DFT results

compound	system	functional	remark	removal energy (at the easiest site found, with any ligands taken from the surface) [eV]
4H-SiC(11-20), originally bare, with an adsorbed HCl density of 7.5 nm⁻²	removal of one surface atom as SiCl4(g), 1.07 nm² cell	rev-vdW-DF2//r2SCAN+rVV10	not checked against measurements; an upper bound	8.99
I adsorbed on clean Si(100)-p(2×2) with tilted dimers, 13.5 atoms/nm²	removal of one surface atom as SiI3(g), 1.18 nm² cell	RPBE//r2SCAN+rVV10	not checked against measurements; a rebuilt layer, which a real surface needn't reach; an upper bound	-0.71
clean Ag(111) surface after uptake of 20.8 F atoms/nm²	removal of one surface atom as Ag(g), 0.86 nm² cell	r2SCAN+rVV10	not checked against measurements; a rebuilt layer, which a real surface needn't reach; an upper bound	3.65
asymmetric-dimer Si0.5Ge0.5(100)-p(2×2) dosed from the pristine state to 19.6 adsorbed O per nm²	removal of one surface atom as GeO(g), 1.23 nm² cell	rev-vdW-DF2//r2SCAN+rVV10	not checked against measurements; a rebuilt layer, which a real surface needn't reach; an upper bound; one random arrangement of the alloy	3.38
initially bare Ru(10-10), after adsorbing 2.2 S per nm²	removal of one surface atom as Ru(g), 0.92 nm² cell	r2SCAN+rVV10	not checked against measurements; an upper bound; r2SCAN+rVV10's magnetism here may be an artefact	7.70